Computed values

FeSe (iron selenide) (space group No. 194) was studied in GGA-PBEsol, where its formation enthalpy equals -0.1 eV atom⁻¹. Measurements on it find a formation enthalpy of -75 kJ/mol (NiAs type, 298 K).